| crystal | space group | system | expt. | theory | calculated min. direct gap [eV] |
|---|---|---|---|---|---|
| BeCd2O3 | Cmc2_1 | - | - | HSE06 hybrid DFT | 2.405 |
| Ga4AlSb5 | I-4m2 | (100)-oriented surface, 4.3-Å-thick slab | Al0.2Ga0.8Sb (alloy, F-43m): band gap 0.94 eV (300 K, cast ingot, p-type 8.6e17 to 2.8e18 cm-3, optical) | HSE06 hybrid DFT | 1.521 |
| Sr2N2Cl | C2/c | (010)-oriented surface, 8.1-Å-thick slab | - | HSE06 hybrid DFT | 0.800 |
| Sc2In3GaN6 | C2/m | - | - | GGA-PBEsol | 0.612 |